Computed values

| formula | symmetry | system | functional | substitution energy [eV] |
|---|---|---|---|---|
| Co-Ag-Al compound CoAgAl₃ | P3m1, no. 156 | substitutional Ga impurity at the Al site (8-fold site), 1 in every 18 substituted | r2SCAN+SOC | 0.3 |